formula  space group  theory  result
KFeCl2F  P4/mmm  HSE  calculated direct gap E_g^dir 4.26 eV
La5In4Sn  P4/mmm  r²SCAN  absorption cross section per unit volume of a small sphere in water from 400 to 700 nm 18 μm²/μm³; absorption cross section per unit volume of a small sphere in water from 700 to 1350 nm 4.5 μm²/μm³
RbOsH2Cl8  P-1  r²SCAN+rVV10  cohesive energy per atom with spin-orbit coupling (SOC) 2.98 eV atom⁻¹
V14WFe  Cmmm  r²SCAN  maximum ρλ over the transport axes 10.2 ×10⁻¹⁶ Ω m²; spin polarisation of the current 23 %
MnSnGeO6  P42nm  r²SCAN+U  effective hole mass parallel to the ab plane 1.4 m_e; c-axis hole effective mass 1.9 m_e
HfRh6Sn  P4/mmm  r²SCAN  volume per atom 15 Å³ per atom
Y8ZnAs3Te4  R-3m  r²SCAN+rVV10  DOS(E_F) (with SOC) 0.22 per eV per atom
Nd2Cu2Cd  P4/mbm  r²SCAN  imaginary part of the dielectric constant due to interband transitions at 0.5 eV 79; imaginary part of the dielectric constant due to interband transitions at 0.75 eV 54; imaginary part of the dielectric constant due to interband transitions at 1 eV 37; imaginary part of the dielectric constant due to interband transitions at 1.25 eV 25; imaginary part of the dielectric constant due to interband transitions at 1.5 eV 19; imaginary part of the dielectric constant due to interband transitions at 2 eV 12